According to PBEsol, the band of the bend of OH bonded to Si (one mode per cell) at the reacting site before the step Hf-O-H* + GaMe3 → Hf-O-GaMe2* + CH4 (earlier: HfCl4 binds at O-H and loses Cl as HCl, then H2O replaces the grafted group's Cl with OH, releasing HCl (three times)) on hydroxylated α-cristobalite SiO2(101) (single silanols, 4.9 OH/nm²) (simulation cell of 1.6 nm²) (remark: not checked against measurements; rough, from few k-points) has an infrared intensity (per cell, summed over both in-plane directions) of 41 km/mol.